Simulation summary

[r²SCAN] amorphous InGaZnO4 of low density (5.24 g/cm³), O atom (bonded to 1 In, 1 Ga and 1 Zn; 3.28 Å from the defect) at interstitial H (charge -1; as H on metal; nearest metals In at 1.8 Å, Zn at 2.7 Å, Zn at 2.7 Å, Ga at 2.9 Å and Ga at 3.3 Å) (remark: such values missed their lab check; a learned potential made the glass; usually not the lowest form at this charge): ¹⁷O quadrupolar coupling constant C_Q = 5.07 MHz, asymmetry parameter η of the electric field gradient tensor = 0.40